bcc Mo(100) surface with one H adatom per surface cell, 159 Å² surface cell; r2SCAN (remark: the bare face reconstructs in this cell); average Mo–H bond length between deposited atoms and the substrate 1.92 angstrom